| Compound | System | Theory | Remark | Ge 3d5/2 binding energy (referenced to the vacuum level of the adsorbate-free surface, calibrated to one measured line) [eV] | Ge 3d5/2 core-level shift with respect to the substrate line [eV] | Initial-state contribution to the Ge 3d5/2 core-level shift relative to the substrate peak [eV] | Final-state (screening) contribution to the Ge 3d5/2 binding energy shift from the substrate line [eV] |
|---|---|---|---|---|---|---|---|
| pristine p(2×2)-reconstructed Ge(100) with buckled dimers | surface Ge atom (bonded to 3 Ge, and to Hf of the adsorbate; 0.2 Å below the adsorbate-free surface's top heavy atom; one of 2 alike) beside intact adsorbed Hf(NMe2)4, 0.78 nm⁻² coverage | r2SCAN ΔSCF on r2SCAN+rVV10 geometries | its lab check passed, but had no case like this; a 3p hole stands in for the 3d one | 33.22 | -0.58 | -0.59 | 0.01 |